Simulation summary

Q: What does RPBE//rev-vdW-DF2 give for the surface reaction RuH₂(PF₃)₂_ads → RuH(PF₃)₂_ads + H_ads on RuAl(110), Al/Ru termination (remark: this method puts whole depositions too far uphill; a bond is so stretched that an adsorbate may be little more than its pieces; a ligand is bound by another atom than usual)?
A: The reaction energy relative to isolated adsorbed species, without coadsorbate interactions is -0.05 eV.

Task: estimate the RPBE//rev-vdW-DF2 result for NH₃* + F* -> NH₂* + HF* on Co/Si-terminated CoSi₂ (110) (remark: not checked against measurements).
Answer: reaction energy relative to isolated adsorbed species, without coadsorbate interactions 0.95 eV

Q: What does r2SCAN+rVV10//rev-vdW-DF2 give for PH₃(ads) → PH₂(ads) + H(ads) on Al/Cu-terminated θ-CuAl₂(101) (remark: not checked against measurements)?
A: The reaction energy relative to isolated adsorbed species, without coadsorbate interactions is -0.61 eV.

Q: What does optB88-vdW//rev-vdW-DF2 give for the reaction SiH2SiH2* → 2 SiH2* on Si/Ti-terminated Ti5Si3(0001) (remark: not checked against measurements; the program warned about an electronic state)?
A: The reaction energy relative to isolated adsorbed species, without coadsorbate interactions is -0.57 eV.

Task: estimate the r2SCAN+rVV10//rev-vdW-DF2 result for the reaction SiH3Cl* → SiH2Cl* + H* on Si-terminated tetragonal MoSi2(112) precovered with 1.8 C6H6 per nm² (1.65 nm² cell) (remark: not checked against measurements; an adsorbed state may be short-lived).
Answer: reaction energy relative to isolated adsorbed species, without coadsorbate interactions -0.77 eV

Q: What does r2SCAN+rVV10 give for the reaction SnH2* → SnH* + H* (decomposition of an adsorbed fragment; the group's H moves to a surface Ge atom that is bonded to its site) bridging neighbouring atoms of two dimers in one row (Si and Si) on otherwise clean Si0.5Ge0.5(001)-2×1, strained to the lattice of Si (−2.0%) (2.36 nm² cell) (remark: not checked against measurements; one random arrangement of the alloy)?
A: The ΔE to the best-site product found is -0.59 eV.

Task: estimate the r2SCAN+rVV10//rev-vdW-DF2 result for the reaction CH3OH* → CH3O* + H* on Rh(111) precovered with 3.0 PF3 per nm² (1.01 nm² cell) (remark: not checked against measurements; the slab's lower magnetic state isn't used).
Answer: reaction energy relative to isolated adsorbed species, without coadsorbate interactions -0.20 eV

Q: What does r2SCAN+rVV10 give for the reaction O-H* + O-P(NMe2)2* → (O)2P(NMe2)* + HNMe2 (later ligand exchange; following O-H* + P(NMe2)3 → O-P(NMe2)2* + HNMe2; the grafted P is bonded to one O of the surface) on a-SiO₂ (4.1 OH/nm²) (1.45 nm² cell) (remark: not checked against measurements; one patch of a glass that a learned potential made)?
A: The E(separated products) − E(initial state) is 0.47 eV, the ΔE_rxn to the adsorbed products, prior to product desorption is -0.40 eV and the gaseous product desorption energy is 0.88 eV.

Q: What does r2SCAN+rVV10//rev-vdW-DF2 give for the reaction Ni(EtCp)* → Ni(cyclo[C(CHCH3)CHCHCHCH])* + H* on Al-terminated Ni2Al3(10-11) (remark: this method puts whole depositions too far uphill)?
A: The reaction energy relative to isolated adsorbed species, without coadsorbate interactions is -0.16 eV.

Q: What does optB88-vdW//rev-vdW-DF2 give for the transfer of one hydrogen atom from HCHO* to the surface, leaving HCO*, on Ir(111) initially covered with 1.9 EtCp groups/nm² (1.61 nm² cell) (remark: not checked against measurements)?
A: The reaction energy relative to isolated adsorbed species, without coadsorbate interactions is -0.45 eV.

Q: What does r2SCAN on r2SCAN+rVV10 geometries give for the reaction Zr-O + HCl → Zr-Cl + H-O of one molecule with one Zr-O bond in a-Zr₂Al₂O₇ (at one 2.17 Å bond picked as typical, with the attacked Zr bonded to 8 O, and the leaving O to 1 Al and 2 Zr at angles of 97° and 112° to the bond) (remark: the same calculation in r2SCAN+rVV10 missed its lab check on reaction energies; a learned potential made the glass; other bonds change too; the search is unsure in glasses with a metal; the molecule splits at another bond first; the attacked bond doesn't fully break)?
A: The ΔE_rxn (vs. free molecule + empty glass, negative = favourable) is 2.58 eV.

Task: estimate the optB88-vdW//rev-vdW-DF2 result for the fragmentation of surface-bound SiIOCH₃ into CH₃O and SiI adsorbates on ZrSi₂(021) (Si as the terminating layer, unit cell edges c < a < b) (remark: not checked against measurements).
Answer: reaction energy relative to isolated adsorbed species, without coadsorbate interactions -0.71 eV

Q: What does r2SCAN+rVV10 give for the etch step (*Sb)2(*SbH)GaCl → the surface without it + GaCl(g) (GaCl leaving; once the site has reacted with 1 HCl) on bare (110) facet of GaSb (1.58 nm² cell) (remark: not checked against measurements)?
A: The ΔE_r for forming the separated products is 2.18 eV and the E_des of the gaseous product is 1.11 eV.

Task: estimate the r2SCAN+rVV10//rev-vdW-DF2 result for the surface reaction C₂H₂(ads) → CHC(ads) + H(ads) on ScSi(010) with mixed Sc/Si termination (c < a < b) (remark: not checked against measurements).
Answer: reaction energy relative to isolated adsorbed species, without coadsorbate interactions 0.16 eV

Q: What does rev-vdW-DF2 on r2SCAN+rVV10 geometries give for the reaction Si-O + CH3OH → Si-OCH3 + H-O of one molecule with one Si-O bond in borophosphosilicate glass (Si₂₈B₆P₄O₇₅, B:P:Si = 3:2:14) (at one 1.62 Å bond picked as typical, with the attacked Si bonded to 4 O, and the leaving O to 2 Si at an angle of 143° to the bond) (remark: the same calculation in r2SCAN+rVV10 missed its lab check on reaction energies; the glass is a bond-switching model)?
A: The ΔE_rxn (vs. free molecule + empty glass, negative = favourable) is 0.45 eV.

Q: What does r2SCAN on r2SCAN+rVV10 geometries give for the reaction La-O + HF → La-F + H-O of one molecule with one La-O bond in amorphous La2Hf2O7 (at one 2.58 Å bond picked as typical, with the attacked La bonded to 9 O, and the leaving O to 2 Hf and 2 La at angles of 92°, 98° and 140° to the bond) (remark: the same calculation in r2SCAN+rVV10 missed its lab check on reaction energies; a learned potential made the glass; other bonds change too; the search is unsure in glasses with a metal; the molecule falls apart with no barrier; the attacked bond doesn't fully break)?
A: The ΔE_rxn (vs. free molecule + empty glass, negative = favourable) is -0.65 eV.

Task: estimate the r2SCAN+rVV10 result for the etch step (*O)(*Si)(*SiCl)SiCl + Cl2(g) → (*O)(*SiCl)SiCl2 + *SiCl (Cl2 breaking the Si-Si back bond; O inserted in one of its back bonds) on Si(100)-(2×1), with one Cl on each dimer atom (1.18 nm² cell) (remark: not checked against measurements).
Answer: energy of reaction (infinitely separated reactants to product) -2.55 eV

Q: What does rev-vdW-DF2//r2SCAN+rVV10 give for the reaction Zn(CH3)2(g) → ZnCH3* + CH3* (dissociative adsorption; ZnCH3 goes to the P atom and CH3 to the Ga atom) at two bonded surface atoms (bare Ga and bare P) on bare GaP(110) (1.25 nm² cell) (remark: not checked against measurements)?
A: The ΔE from isolated reactants to the product in its lowest-energy configuration found is -1.33 eV.

Task: estimate the rev-vdW-DF2 result for the reaction Ti(CH3CH(CH3)O)4* → Ti(CH3CH(CH3)O)3(CH3C(CH3)O)* + H* on Si-terminated C54-TiSi2(111) (remark: this method puts whole depositions too far uphill).
Answer: reaction energy relative to isolated adsorbed species, without coadsorbate interactions 0.66 eV

Task: estimate the HSE06-D3(BJ)//r2SCAN+rVV10 result for the reaction H* + Br* → HBr(g) (recombinative desorption) at the two atoms of one dimer (Ge-H and Sn-Br) on Ge(001)-(2×1):H surface, apart from the reacting sites (2.56 nm² cell) (remark: not checked against measurements).
Answer: ΔE to the non-interacting products (reaction energy) 2.17 eV, reaction energy with products still adsorbed 1.82 eV and product desorption energy 0.35 eV

Q: What does rev-vdW-DF2 give for HCHO(a) → HCO(a) + H(a) on Ru(0001) precovered with 1.3 hexafluoroacetylacetonato ligands/nm² (1.59 nm² cell, hfac: hexafluoroacetylacetonate) (remark: not checked against measurements)?
A: The reaction energy relative to isolated adsorbed species, without coadsorbate interactions is -0.37 eV.

Q: What does rev-vdW-DF2 give for the reaction AlI₃* + CuCl* → AlClI₃* + Cu* on Al/Cu-terminated η2-CuAl(001) (axes b < c < a) (remark: this method puts whole depositions too far uphill)?
A: The reaction energy relative to isolated adsorbed species, without coadsorbate interactions is 0.26 eV.

Task: estimate the HSE06-D3(BJ)//r2SCAN+rVV10 result for the etch step HCl(g) → Cl (on 2 La) + H (on 1 OH) (HCl splitting its H-Cl bond, starting over La and O) on hydroxylated hexagonal La2O3(0001), with 10.0 OH per nm² (1.20 nm² cell) (remark: not checked against measurements; the surface has many forms, and lower ones may exist; the surface is metastable, as it has a lower form).
Answer: energy of reaction (infinitely separated reactants to product) -1.63 eV

Q: What does rev-vdW-DF2 give for HCl* dissociation to Cl* + H* on Pt-precovered (7.6 nm⁻²) Si-terminated PtSi(011) (axes b < a < c) (1.58 nm² cell) (remark: not checked against measurements; an adsorbed state may be short-lived; the surface itself rearranges; the layer rearranges into a lower form than its reference; the layer has a lower arrangement that the search missed)?
A: The reaction energy relative to isolated adsorbed species, without coadsorbate interactions is -1.46 eV.